Computed values

Ca3Pd4Ge4 [I-43m] was studied in r2SCAN meta-GGA, where its absorption of a small sphere in water (400 to 700 nm) equals 23 μm²/μm³ and its absorption of a small sphere in water (700 to 1350 nm) equals 7.1 μm²/μm³. Within r2SCAN meta-GGA, Hf2Zn2In [P4/mbm] is found to have an absorption of a small sphere in water (400 to 700 nm) of 14 μm²/μm³ and an absorption of a small sphere in water (700 to 1350 nm) of 4.8 μm²/μm³.